Calculated properties

SrMg$_{6}$La$_{5}$ [C2/m, monoclinic], neutral missing magnesium atom (v$_{Mg}$) (next to 6 La, 6 Mg and 2 Sr), supercell of 24 atoms by r2SCAN -> density of states within about 0.4 eV of the Fermi level 1.055 states/eV per atom
ordered Hf$_{0.5}$Zr$_{0.5}$AuGe$_{2}$ [P4mm, tetragonal], neutral missing hafnium atom (v$_{Hf}$), supercell of 32 atoms by r2SCAN+SOC -> density of states within about 0.4 eV of the Fermi level 0.419 states/eV per atom
TiMo6CrN8 [P-1], neutral Mo vacancy (site 1 of 3), 32-atom cell by PBEsol (remark: doubtful: it relaxed to a cell whose proportions differ from the given one's by over 8%) -> density of states within about 0.4 eV of the Fermi level 0.429 states/eV per atom, spin polarisation near the Fermi level -2.75 %, net spin moment of the cell 0.842 μB, largest spin moment on one atom 1.263 μB
Zr2CuAs4 [P-4m2], neutral As vacancy (site 2 of 3), 28-atom cell by r2SCAN -> density of states within about 0.4 eV of the Fermi level 0.241 states/eV per atom
Y$_{3}$PbC [Pm$\bar{3}$m, cubic], substitutional germanium on the lead site (Ge$_{Pb}$), on 1 of 8 sublattice sites by HSE06 -> density of states within about 0.4 eV of the Fermi level 0.384 states/eV per atom
La$_{2}$Pt$_{2}$PAsO$_{2}$ [P4mm, tetragonal] by r2SCAN -> density of states within about 0.4 eV of the Fermi level 0.373 states/eV per atom
TaW [P$\bar{1}$, triclinic] by r2SCAN -> density of states within about 0.4 eV of the Fermi level 0.686 states/eV per atom
MgMn$_{2}$Pd$_{5}$ [C2/m, monoclinic] by r2SCAN -> density of states within about 0.4 eV of the Fermi level 0.307 states/eV per atom, largest spin moment on one atom 4.202 μB
Nb11ReAl4 [Cc], far pair by rSCAN -> density of states within about 0.4 eV of the Fermi level 1.054 states/eV per atom
YRuAl$_{11}$ [P$\bar{1}$, triclinic], neutral nitrogen interstitial (N$_{i}$), supercell of 26 atoms by r2SCAN+SOC -> density of states within about 0.4 eV of the Fermi level 0.352 states/eV per atom
Ca6PdAu5 [C2/m], Zr substituting for Ca (next to 6 Au and 2 Pd), 1 in 18 by BEEF-vdW -> density of states within about 0.4 eV of the Fermi level 0.584 states/eV per atom
hcp Al [P6$_{3}$/mmc, hexagonal], substitutional germanium (Ge$_{Al}$), 1.39% Ge doping by HSE06 (remark: doubtful) -> density of states within about 0.4 eV of the Fermi level 0.428 states/eV per atom